Li5TaO5 [I-4]
functional: DFT (PBEsol)
full-QHA αV/3 at 300 K (PBEsol): 23.7 ppm/K
PBEsol thermal expansion mode cancellation ratio −α_neg/α_pos at 300 K: 0.0 %

Ta2NbN3 [P-62m]
functional: PBEsol, fully quasi-harmonic
full-QHA αV/3 at 300 K (PBEsol): 4.3 ppm/K

Lu2CdSnO6 [R3]
functional: DFT (PBEsol)
full-QHA αV/3 at 300 K (PBEsol): 6.3 ppm/K
PBEsol thermal expansion mode cancellation ratio −α_neg/α_pos at 300 K: 2 %

SrPbZr2S6 [Pmc2_1]
functional: PBEsol, fully quasi-harmonic
full-QHA αV/3 at 300 K (PBEsol): 13.7 ppm/K

MgPtO3 [R-3]
functional: PBEsol, fully quasi-harmonic
full-QHA αV/3 at 300 K (PBEsol): 6.8 ppm/K

Lu2HfO4S [Cmc21]
functional: PBEsol, fully quasi-harmonic
full-QHA αV/3 at 300 K (PBEsol): 7.5 ppm/K

LaEuHf3N5 [R3m]
functional: DFT (PBEsol)
full-QHA αV/3 at 300 K (PBEsol): 7.7 ppm/K
fraction of the positive contribution to thermal expansion canceled by modes with negative Grüneisen parameters at 300 K (PBEsol): 0.0 %

SrAs2O6 [P-31m]
functional: PBEsol, fully quasi-harmonic
full-QHA αV/3 at 300 K (PBEsol): 6.3 ppm/K

Co2BeSi [Fm-3m]
functional: DFT (PBEsol)
full-QHA αV/3 at 300 K (PBEsol): 9.1 ppm/K
fraction of the positive contribution to thermal expansion canceled by modes with negative Grüneisen parameters at 300 K (PBEsol): 0.0 %

LuCo3B2 [P6/mmm]
functional: DFT (PBEsol)
full-QHA αV/3 at 300 K (PBEsol): 7.8 ppm/K
fraction of the positive contribution to thermal expansion canceled by modes with negative Grüneisen parameters at 300 K (PBEsol): 1 %

zinc diphosphide [Pna2_1]
functional: DFT (PBEsol)
full-QHA αV/3 at 300 K (PBEsol): 6.9 ppm/K
fraction of the positive contribution to thermal expansion canceled by modes with negative Grüneisen parameters at 300 K (PBEsol): 2 %

magnesium chromate [Cmcm]
functional: PBEsol, fully quasi-harmonic
full-QHA αV/3 at 300 K (PBEsol): 11.5 ppm/K